Crystal; Symmetry; System; Method; Result
GdPdAl; P-62m; neutral Al vacancy, Al-rich; r²SCAN; formation energy 2.00 eV
YNbN₂; #194; -; r²SCANh; magnetic moment 0.00 μB per atom
SnV₃O₈; #3; -; HSE; "largest atomic moment 0.81 μB; magnetisation 0.29 T; lead of parallel spins over the best other order 3 meV per magnetic atom"
Ag₃AsSe₄; #31; -; r²SCAN; formation energy -0.11 eV per atom
SrCaLa8Si6O26; P3; (10-12) surface; r²SCAN; surface energy 1.13 J/m²
Au3Zn; Cmce; -; r²SCAN; "shear modulus 35 GPa; Young's modulus 96 GPa"
half-Heusler ZrCoSb; -; (100) surface, NSP calculation; r²SCAN; surface energy 2.02 J/m²
Ta₂WRe; #225; (110) surface; r²SCAN; work function 4.73 eV